{"compound": "rhombohedral ZnCu2CdSc4", "space_group": "R-3m", "system": "biaxially strained by -0.75% in the (0001) plane", "method": "HSEsol+SOC", "mean atomic volume [Å^3/atom]": 18.2}
{"compound": "orthorhombic Sc4Sb3Se", "space_group": "Cmmm", "method": "r²SCAN", "density of electronic states g(E) within roughly 0.2 eV on either side of the Fermi level [states/eV per atom]": 0.297}
{"compound": "rhombohedral C6H18Cr2N12", "space_group": "R-3", "system": "ε_[1-100] = -1.6%, uniaxial", "method": "HSE06", "magnetic moment per atom [μ_B/atom]": 0.16}
{"compound": "rhombohedral Sr3SiN3", "space_group": "R-3", "method": "SCAN", "harmonic average of the effective mass of holes over crystal directions [m0]": 0.644}
{"compound": "cubic Sn3Fe13", "space_group": "Pm-3m", "method": "OFR2", "density of electronic states g(E) within roughly 0.4 eV on either side of the Fermi level [states/eV per atom]": 0.778, "spin polarization ratio near the Fermi energy [%]": -28.83, "maximum local spin moment [μ_B]": 2.680}
{"compound": "rhombohedral Pt2VS6", "space_group": "R-3", "system": "ferromagnetically ordered", "method": "PBEsol+SOC", "density of electronic states g(E) within roughly 0.4 eV on either side of the Fermi level [states/eV per atom]": 0.468, "maximum local spin moment [μ_B]": 1.221, "largest orbital moment magnitude on any atom [μ_B]": 0.073}
{"compound": "trigonal Re7V2", "space_group": "P-3m1", "system": "biaxially strained by -2.4% in the (0001) plane", "method": "LDA (VWN)", "density of electronic states g(E) within roughly 0.2 eV on either side of the Fermi level [states/eV per atom]": 0.791}
{"compound": "monoclinic CrSeBr (chromium selenide bromide)", "space_group": "C2/m", "system": "magnetic ordering: UUD", "method": "HSE12", "magnetic moment per atom [μ_B/atom]": 0.33}
{"compound": "orthorhombic Cr2NbTiN4", "space_group": "Pmm2", "system": "4.5 GPa", "method": "r²SCAN", "mean atomic volume [Å^3/atom]": 9.4}
{"compound": "BaYCu2Ga2", "space_group": "P-3m1", "system": "-1.2% uniaxial strain along [1-100]", "method": "r²SCAN", "a-axis length [Å]": 4.458, "unit-cell edge length c [Å]": 7.852, "volumetric mass density [g/cm³]": 6.005, "⟨d_NN⟩ [Å]": 2.782, "min. Ba–1NN distance [Å]": 3.562, "largest Ba–ligand distance in the first coordination shell [Å]": 3.926}
{"compound": "monoclinic Ge2H4O2SSe", "space_group": "Pc", "method": "r2SCAN+D3(BJ)", "harmonic average of the effective mass of holes over crystal directions [m0]": 1.034}
{"compound": "orthorhombic Ga2FeCe", "space_group": "Cmcm", "method": "HSE12s", "remark": "doubtful: it relaxed to a cell whose proportions differ from the given one's by over 8%", "mean atomic volume [Å^3/atom]": 17.8}
{"compound": "orthorhombic Ni6CoFe5", "space_group": "Cmmm", "method": "PBEsol", "volumetric mass density [g/cm³]": 8.911, "⟨d_NN⟩ [Å]": 2.453, "a-axis length [Å]": 3.480, "lattice constant b [Å]": 10.46, "unit-cell edge length c [Å]": 7.069, "avg. NN distance at the Co site (12 neighbors) [Å]": 2.462}
{"compound": "orthorhombic MoTaN2", "space_group": "Pmm2", "system": "Pmm2-type order, 17% pairs of dissimilar atoms", "method": "BEEF-vdW", "density of electronic states g(E) within roughly 0.4 eV on either side of the Fermi level [states/eV per atom]": 0.365}
{"compound": "orthorhombic SnAuScS4", "space_group": "Imma", "method": "r2SCAN+D3(BJ)-ATM", "heat of formation [eV per atom]": -1.03}
{"compound": "tetragonal Ga2TiCd", "space_group": "P4/mmm", "method": "r²SCAN", "volumetric mass density [g/cm³]": 7.455, "⟨d_NN⟩ [Å]": 2.850, "a-axis length [Å]": 4.115, "unit-cell edge length c [Å]": 3.943, "avg. NN distance at the Cd site (12 neighbors) [Å]": 2.870}